Computed values

## Ce3In in Pm-3m, No. 221, dilute Mg dopant
r2SCAN meta-GGA results
remark: it replaces In
heat of solution at saturation: 0.35 eV
change of volume: 0.1 Å³ per solute atom

## CsYCdSe3 in Cmcm, No. 63, lithium dopant on a cadmium site, growth conditions giving the lowest defect formation energy
r²SCAN+rVV10 with HSE06 band edges results
remark: further charges may be stable
formation energy with Fermi level in mid gap: -0.37 eV